DFT results

Within DFT (LDA), Ge3PdPt5 (Amm2, No. 38) is found to have a calculated band gap of 0.0 eV.
Within HSEsol, the (11-20) ordered Hg0.5Zn0.5Te surface (R3m, No. 160) (t_film = 6.7 Å) is found to have a calculated band gap of 1.8 eV.